Calculated properties

Within DFT-r2SCAN, an O atom (bonded to 3 In and 1 Zn; 3.61 Å from the defect) at interstitial H (charge -1; as a hydroxyl; nearest metals Zn at 2.2 Å, In at 2.6 Å, Zn at 2.9 Å, In at 3.1 Å and In at 3.1 Å) in amorphous In-Zn oxide (In:Zn = 2:1) (remark: such values missed their lab check; a learned potential made the glass; the structure isn't a minimum in HSE06; it may ionize in a larger cell; metals trap two of the electrons, and in HSE06 such forms are almost never as stable as charge +1; includes a lasting rearrangement of the glass) is found to have a ¹⁷O quadrupolar coupling constant C_Q of 1.52 MHz and a η (EFG) of 0.50. Within DFT-r2SCAN, an O atom (neighbours In at 2.15 Å (which has 6 O), In at 2.18 Å (5 O), In at 2.21 Å (5 O), In at 2.26 Å (5 O), Zn at 2.47 Å (4 O); 2.55 Å from the defect) at interstitial H (charge -1; as H on metal; nearest metals Zn at 1.7 Å, In at 1.9 Å, Zn at 2.9 Å, In at 2.9 Å and In at 3.4 Å) in low-density amorphous InGaZnO$_4$ (5.53 g/cm³) (remark: such values missed their lab check; a learned potential made the glass; usually not the lowest form at this charge) is found to have a ¹⁷O quadrupolar coupling constant C_Q of -0.56 MHz and a η (EFG) of 0.42.